MgV2O6 in C2/m, (010) surface, 6.9 Å film by PBE+U → ionization potential 7.36 eV